PbGe7 [P-4m2] was studied in PBEsol, where its lowest optical phonon at the zone centre (negative if imaginary) equals 35.04 cm⁻¹.

Within PBEsol, In3Ag2Co2Sb3 [P3m1] (-1.2% uniaxial strain along [1-100]) is found to have a density of states within about 0.2 eV of the Fermi level of 0.537 states/eV per atom, an energy relative to the unstrained cell of 0.531 meV/atom and a uniaxial stress, positive in tension of -0.651 GPa.